Computed values

With PET-OMat-S (machine-learned potential), we obtain for Cu1 Ga1 Se1 Te1 in R3m a stiffness matrix element C44 of 19.37 GPa, a ν_VRH of 0.362, a longitudinal sound speed in the polycrystalline material of 3.596 km s⁻¹, a transverse elastic wave velocity in the polycrystal of 1.673 km s⁻¹ and an elastic-constant Debye temperature T_D of 189.6 K.
With MACE-MPA-0 (machine-learned potential), we obtain for Fe1 Hf2 N1 in R3̄m a stiffness matrix element C44 of 52.61 GPa, a ν_VRH of 0.299, a longitudinal sound speed in the polycrystalline material of 4.016 km s⁻¹, a transverse elastic wave velocity in the polycrystal of 2.149 km s⁻¹ and an elastic-constant Debye temperature T_D of 295.4 K.
Calculations on Au1 Ni2 in P3̄m1 with PET-OMat-S (machine-learned potential) yield a stiffness matrix element C44 of 53.95 GPa, a ν_VRH of 0.364, a longitudinal sound speed in the polycrystalline material of 4.274 km s⁻¹, a transverse elastic wave velocity in the polycrystal of 1.974 km s⁻¹ and an elastic-constant Debye temperature T_D of 278.3 K.
With PET-OMAD-S (machine-learned potential), we obtain for As1 Ga1 In5 N5 in P3m1 a stiffness matrix element C44 of 21.08 GPa, a ν_VRH of 0.377, a hardness (Vickers, empirical estimate) of 4.469 GPa, a longitudinal sound speed in the polycrystalline material of 4.745 km s⁻¹, a transverse elastic wave velocity in the polycrystal of 2.112 km s⁻¹ and an elastic-constant Debye temperature T_D of 279.0 K.
With EAM (force field), we obtain for Co3 Cu3 Pt1 in R3m a stiffness matrix element C44 of 46.55 GPa, a ν_VRH of 0.341, a longitudinal sound speed in the polycrystalline material of 4.394 km s⁻¹, a transverse elastic wave velocity in the polycrystal of 2.157 km s⁻¹ and an elastic-constant Debye temperature T_D of 315.7 K.
Calculations on Au1 Ru3 Y2 in R3̄m with PET-OMat-S (machine-learned potential) yield a stiffness matrix element C44 of 61.23 GPa, a ν_VRH of 0.361, a longitudinal sound speed in the polycrystalline material of 4.587 km s⁻¹, a transverse elastic wave velocity in the polycrystal of 2.136 km s⁻¹ and an elastic-constant Debye temperature T_D of 270.9 K.
With MACE-MPA-0 (machine-learned potential), we obtain for Au4 Sc3 in I4/mmm a stiffness matrix element C44 of 43.11 GPa, a ν_VRH of 0.306, a longitudinal sound speed in the polycrystalline material of 3.668 km s⁻¹, a transverse elastic wave velocity in the polycrystal of 1.939 km s⁻¹ and an elastic-constant Debye temperature T_D of 238.8 K.
With PET-OMat-S (machine-learned potential), we obtain for Ag1 Ga2 Ta1 in P4/mmm a stiffness matrix element C44 of 55.02 GPa, a ν_VRH of 0.338, a longitudinal sound speed in the polycrystalline material of 4.169 km s⁻¹, a transverse elastic wave velocity in the polycrystal of 2.062 km s⁻¹ and an elastic-constant Debye temperature T_D of 270.5 K.
Calculations on InAl4PSb4 in I-4 with SevenNet-l3i5 (machine-learned potential) yield a stiffness matrix element C44 of 25.91 GPa, a ν_VRH of 0.311, a hardness (Vickers, empirical estimate) of 3.194 GPa, a longitudinal sound speed in the polycrystalline material of 4.280 km s⁻¹, a transverse elastic wave velocity in the polycrystal of 2.241 km s⁻¹ and an elastic-constant Debye temperature T_D of 242.3 K.
With PBEsol, we obtain for wurtzite CdO in P6₃mc (optimized starting from the Cmc2_1 phase) a stiffness matrix element C44 of 17.67 GPa, an energy relative to wurtzite of 0.000 meV per atom, a ν_VRH of 0.426, a longitudinal sound speed in the polycrystalline material of 4.352 km s⁻¹, a transverse elastic wave velocity in the polycrystal of 1.565 km s⁻¹ and an elastic-constant Debye temperature T_D of 208.8 K. When CdO (NaCl type, Fm-3m) is measured, the Debye temperature is 255 K (298 K, diffraction, X-ray Debye-Waller factors).
Calculations on Mo1 Ti2 Zr1 in P4/mmm with EAM (force field) (remark: doubtful: it relaxed to a cell whose proportions differ from the given one's by over 8%) yield a stiffness matrix element C44 of 86.56 GPa, a ν_VRH of 0.340, a longitudinal sound speed in the polycrystalline material of 5.724 km s⁻¹, a transverse elastic wave velocity in the polycrystal of 2.820 km s⁻¹ and an elastic-constant Debye temperature T_D of 361.0 K.
With SevenNet-0 (machine-learned potential), we obtain for Cu4 Eu1 P3 in P4/mmm a stiffness matrix element C44 of 37.32 GPa, a ν_VRH of 0.343, a longitudinal sound speed in the polycrystalline material of 4.239 km s⁻¹, a transverse elastic wave velocity in the polycrystal of 2.071 km s⁻¹ and an elastic-constant Debye temperature T_D of 280.0 K.